Simulation summary

We ran r2SCAN+D3(BJ) on In₂Ga₂S₃Se (P3m1) and found that its formation energy is -0.73 eV/atom.
We ran rMS-RPBEl on W5AlN6 (P3m1) and found that its formation energy is -0.03 eV/atom.
We ran WC on Rb₂KTeH (P4/mmm) and found that its hole mass (harmonic mean over directions) is 0.721 m_e, its shear modulus (Hill average) is 11.18 GPa, its Young's modulus (Hill average) is 26.92 GPa, its elastic constant C11 is 34.35 GPa and its elastic constant C12 is 3.41 GPa.
When LaAlSe₂ (Pmn2₁) is calculated with r²SCAN (remark: without LO-TO splitting), the highest zone-center phonon is 346 cm-1.
When CdS0.8Te0.2 (alloy, wurtzite, P63mc) is measured, the optical gap is 2.0 eV (film, direct allowed transition, optical transmission). When ordered CdS₀.₈Te₀.₂ (I4̄) is calculated with r²SCAN, the theoretical smallest direct gap is 1.375 eV.
We ran GGA-PBEsol on V₂CoC (R3m) (keeping the V₂IrC lattice) and found that its magnetic moment is 0.15 μB/atom.
We ran r²SCAN on ordered Zr₀.₅Hf₀.₅Ru (Fm3̄m) (keeping the ZrNbRu₂ lattice) and found that its mean distance to the nearest neighbour is 2.776 Å and its mean distance from the Hf site to its 8 nearest neighbours is 2.776 Å.
We ran GGA-PBEsol on GdGa₃O₆ (C2/m) and found that its shear modulus (Hill average) is 59.33 GPa, its Young's modulus (Hill average) is 154.5 GPa, its highest zone-centre vibration of the computed cell is 753.8 cm⁻¹, its largest spin moment on one atom is 6.847 μB, its Poisson's ratio (Hill average) is 0.302 and its longitudinal speed of sound in a polycrystal is 5.830 km/s.